Within GGA-PBE, the (100) Ga₃PtY surface [I4̄m2, tetragonal] (6.1 Å film) (remark: doubtful: it includes the strain energy of another functional's geometry) is found to have a surface energy σ of 1.04 J/m^2.

Within GGA-PBE, the (010) surface of HfSiO4 [Cmmm] (6.6 Å film) is found to have a surface energy σ of 0.93 J/m^2.

the (0001) α-quartz germanium dioxide surface (9.5 Å film) was studied in GGA-PBE, where its surface energy σ equals 0.58 J/m^2.

Within revPBE, the (110) surface of rock-salt InN [Fm-3m] (11.7 Å film) (remark: doubtful: it includes the strain energy of another functional's geometry) is found to have a surface energy σ of 1.27 J/m^2.

Within PET-OMat-S (machine-learned potential), a (110)-oriented surface of stishovite (silica) [P4₂/mnm, tetragonal] (11.9 Å film) is found to have a surface energy σ of 1.05 J/m^2. In experiments on SiO2 (amorphous), the mean surface energy is 0.259 J/m² (296 K, surface in air, HF solution calorimetry).

Within r²SCAN, the (010) AlGaIn₂P₄ surface [Cm, monoclinic] (8.1 Å film) is found to have a surface energy σ of 0.80 J/m^2.

Within GGA-PBEsol, the (110) thortveitite-type cadmium pyroarsenate surface (10.9 Å film) is found to have a surface energy σ of 0.45 J/m^2.

Within PET-OMAD-S (machine-learned potential), the (112̄0) B₂NP surface [R3m, rhombohedral] (8.7 Å film) is found to have a surface energy σ of 0.71 J/m^2.

the (112̄0) BiCu₂Ga surface [P6̄m2, hexagonal] (4.1 Å film) was studied in GGA-PBEsol, where its surface energy σ equals 0.66 J/m^2.

the (010) GeLaPt₂Si surface [Pmm2, orthorhombic] (10.8 Å film) was studied in GGA-PBEsol, where its surface energy σ equals 1.22 J/m^2.

the (110) zinc-blende indium antimonide surface (18.8 Å film) was studied in r²SCAN (remark: doubtful: it includes the strain energy of another functional's geometry), where its surface energy σ equals 0.44 J/m^2.

the (001) Ge₅SiTa₃ surface [C2, monoclinic] (6.7 Å film) was studied in GGA-PBEsol, where its surface energy σ equals 2.02 J/m^2.

Within rSCAN, the (110) zinc-blende magnesium selenide surface [F4̄3m, cubic] (4.2 Å film) is found to have a surface energy σ of 0.45 J/m^2.

the (010) AsGa₅P₄ surface [Cm, monoclinic] (3.9 Å film) was studied in GGA-PBE, where its surface energy σ equals 0.54 J/m^2.

the (010) AlGaLi₂O₄ surface [C2/m, monoclinic] (7.1 Å film) was studied in r²SCAN (remark: doubtful: it includes the strain energy of another functional's geometry), where its surface energy σ equals 2.02 J/m^2.

Within PET-MAD-S 1.6 (machine-learned potential), the (0001) trigonal tellurium surface [P3₁21, trigonal] (6.0 Å film) is found to have a surface energy σ of 0.34 J/m^2.

Within WC, the (110) surface of B2 LuAu [Pm-3m] (14.8 Å film) (remark: doubtful: it includes the strain energy of another functional's geometry) is found to have a surface energy σ of 1.21 J/m^2.

Within non-SCC DFTB (tight binding), the (10-10) surface of SiC [P63/mmc] (7.4 Å film) is found to have a surface energy σ of 1.46 J/m^2. In experiments on SiC (hexagonal, P63mc), the mean surface energy is 3 J/m².

Within r2SCAN+rVV10, a (101̄0)-oriented surface of nickeline (nickel arsenide) (9.5 Å film) (remark: doubtful: it includes the strain energy of another functional's geometry) is found to have a surface energy σ of 1.15 J/m^2.

the (112̄0) CdSeTeZn surface [R3m, rhombohedral] (19.7 Å film) was studied in LDA (remark: doubtful: it includes the strain energy of another functional's geometry), where its surface energy σ equals 0.41 J/m^2.

the (112̄0) AlGaN₃Sc surface [P3m1, trigonal] (4.8 Å film) was studied in MACE-MPA-0+D3(BJ) (machine-learned potential), where its surface energy σ equals 1.89 J/m^2.

the (010) monoclinic niobium ditelluride surface (7.3 Å film) was studied in GGA-PBEsol, where its surface energy σ equals 0.78 J/m^2.

The (010) surface of ZrTiN2O [Cc] (8.1 Å film) was studied in r2SCAN+rVV10 (remark: doubtful: it includes the strain energy of another functional's geometry), where its surface energy σ equals 1.65 J/m^2.

the (0001) magnesium metagermanate ilmenite surface (4.6 Å film) was studied in GGA-PBE, where its surface energy σ equals 0.92 J/m^2.